DFT results

| compound | symmetry | system | functional | remark | result |
|---|---|---|---|---|---|
| Ni7Cu2 | P-62m | - | PBEsol | - | density of states within about 0.4 eV of the Fermi level 1.496 states/eV per atom; spin polarisation near the Fermi level -56.93 %; largest spin moment on one atom 0.691 μB |
| W₄STe₇ | Cm | Te-site Bi (site 2 of 7), substituted fraction x = 1/14 | r2SCAN+rVV10 | - | substitution energy 1.53 eV |
| Ta5WAl2C4 | P-3m1 | neutral W-on-Ta antisite (site 3 of 3), 48-atom cell | r2SCAN+SOC | - | density of states within about 0.4 eV of the Fermi level 0.322 states/eV per atom |
| CaHfV2O8 | I-4m2 | - | PET-OMAD-S (machine-learned potential) | - | volume 12.3 Å³/atom |
| Hf₆CN₅ | R3̄ | neutral N monovacancy (site 1 of 3), 48 atoms/cell | r²SCAN | - | density of states within about 0.4 eV of the Fermi level 0.217 states/eV per atom |
| Cd4ZnS4Se | R3m | - | LDA | - | mean electron effective mass 0.08 m_e |
| Nb₂Mn₃Rh | P6₃/mmc | neutral Nb-on-Rh antisite, 36 atoms/cell | r²SCAN | - | mean outward shift of the defect site's first shell of neighbours 0.040 Å; largest shift of a host atom 0.044 Å |
| CuSeO4 | C2/c | Nb substituting for Se, 1 in 6 | r2SCAN+D3(BJ)-ATM | - | net spin moment of the cell 5 μB; largest spin moment on one atom 0.694 μB |
| TiNi₂Cu | Pmmn | (1 0 0)-oriented surface, 4.2 Å thick | PBEsol | - | density of states within about 0.2 eV of the Fermi level 0.715 states/eV per atom |
| clinopyroxene MgGeO3 | C2/c | Mo substituting for Ge, 1 in 8 | HISS | - | computed gap between filled and empty levels 3.214 eV; net spin moment of the cell 2 μB |
| Ti₃Pt₂PdZnIn₂ | Amm2 | neutral C interstitial, 27 atoms/cell | r²SCAN | - | density of states within about 0.4 eV of the Fermi level 0.577 states/eV per atom |
| Zr2Pd9Cu | P4/mmm | Y substituting for Zr, 1 in 4 | r²SCAN | - | density of states within about 0.4 eV of the Fermi level 0.651 states/eV per atom |
| Au₂Ag₃In₂ | C2/m | - | PET-MAD-S 1.6 (machine-learned potential) | - | volume 18.8 Å³/atom |
| Pd₁₄AuBi | P4/mmm | neutral Pd monovacancy (site 5 of 5), vs. pure elements, 32 atoms/cell | HSE06 | doubtful: it includes the strain energy of another functional's geometry | formation energy 1.09 eV |
| Y₆Rh₅Cu | Cmmm | (0 1 0)-oriented surface, 14.3 Å thick | r²SCAN | - | work function 3.41 eV |
| TaW₃S₂Se₆ | P6̄m2 | neutral Se-on-S antisite, 48 atoms/cell | optPBE-vdW | - | density of states within about 0.4 eV of the Fermi level 0.186 states/eV per atom |
| Sr₅MgIn₄ | P4/mmm | (1 1 0)-oriented surface, 11.4 Å thick | PET-OMat-S (machine-learned potential) | - | surface energy 0.38 J/m2 |
| stishovite (SiO₂) | P4₂/mnm | Si-site P, substituted fraction x = 1/8 | PBEsol | doubtful | net spin moment of the cell 0.500 μB; largest spin moment on one atom 0.157 μB |
| CsThS₂F | P2₁/m | (0 1 0)-oriented surface, 4.2 Å thick | PBEsol | - | electron affinity 2.19 eV |
| NaTbS₂ | R3̄m | - | PBEsol | - | largest spin moment on one atom 5.863 μB |
| MgSnSi₂O₆ | R3 | 2D sheet, layer count 1 | r2SCAN+rVV10 | doubtful | electron affinity 0.66 eV |
| Si₇Ge₄Sn₃ | Cm | neutral Si monovacancy (site 3 of 7), vs. pure elements, 42 atoms/cell | HSE06 | doubtful: it includes the strain energy of another functional's geometry | formation energy 2.07 eV |
| MoAl12 | Im-3 | - | BEEF-vdW | - | density of states within about 0.4 eV of the Fermi level 0.348 states/eV per atom |
| RbKMn2F6 | I-42m | - | r²SCAN | not the ground state | largest spin moment on one atom 4.624 μB |
| InGa₅Al₂Sb₈ | P1 | neutral Ga-on-Al antisite (site 1 of 2), vs. pure elements, 32 atoms/cell | PBEsol | - | formation energy 0.02 eV |
| AgNO₃ | P2₁2₁2 | (0 0 1)-oriented surface, 10.2 Å thick | PBEsol | - | surface energy 0.20 J/m2 |
| Y₂Rh₃Si | P6₃/mmc | (101̄0)-oriented surface, 14.2 Å thick | SG4 | - | work function 3.11 eV |
| La₂PtAs₂ | P6₃/mmc | As-site Bi (6-fold site), substituted fraction x = 1/12 | r2SCAN+D3(BJ) | - | density of states within about 0.4 eV of the Fermi level 0.184 states/eV per atom |
| Be₄Sn₄P₆BiSb | P1 | - | optB86b-vdW | doubtful: the gap is so narrow that the bands may be inverted | mean electron effective mass 0.39 m_e |
| Ti₅Ga₂N₃ | R3̄m | - | LDA | - | density of states within about 0.4 eV of the Fermi level 0.452 states/eV per atom |
| Mg₄Ag₆InHg | P2/m | - | PBEsol | - | formation energy -0.20 eV/atom |
| WMo | - | (100)-oriented film, ~8 Å thick, outermost Mo replaced by Ta | TASK | - | work function 3.57 eV |